Simulation summary

amorphous H₁₂Si₁₀₈ (a-Si:H, 10 at.% H), reaction Si-H + HCl → Si-Cl + H2 of one molecule with one Si-H bond, at one 1.49 Å bond picked as typical, with the attacked Si bonded to 2 H and 2 Si, and the leaving H to 1 Si, at the transition state / r2SCAN+rVV10 (remark: a learned potential made the glass) / Bader charge on the attacked Si atom 0.64 e / q_Bader(leaving H) -0.26 e / QTAIM charge of the molecule's Cl atom -0.67 e / AIM charge on the hydrogen atom being transferred 0.18 e